Calculated properties

| Compound | System | Method | Remark | ¹⁷O quadrupole coupling C_Q (eQV_zz/h) [MHz] |
|---|---|---|---|---|
| amorphous InGaZnO4 | O atom (bonded to 2 In, 1 Ga and 1 Zn; 2.37 Å from the defect) at an O vacancy holding one H (charge -1; as H on metal; the missing O was bonded to 1 In, 2 Ga and 1 Zn; nearest metals Ga at 2.0 Å, Zn at 2.0 Å, Ga at 2.2 Å, In at 2.4 Å and Zn at 3.3 Å) | LAK on r2SCAN geometries | such values missed their lab check; a learned potential made the glass; it may ionize in a larger cell; metals trap two of the electrons, and in HSE06 such forms are almost never as stable as charge +1 | -4.73 |